Cu₃Ti₂ (space group P4/nmm, #129), (001) facet by RPBE => hydrogen adsorption energy calculated with the RPBE functional -0.55 eV
Ga2Si2O7 (space group C2/c), (11-1) surface by band alignment in G0W0 (on r2SCAN's bands) (remark: about 0.3 eV more on a face of like energy) => IP (G0W0) 10.29 eV, one-shot GW electron affinity at the most stable facet 2.92 eV
Hf₄N₅Y (space group I4/m, #87) by DFT (r2SCAN) => total magnetic moment per atom 0.00 Bohr magnetons per atom
Si₃Zr₂ (space group Fmmm, #69) by DFT (r2SCAN) => theoretical E_gap 0.00 eV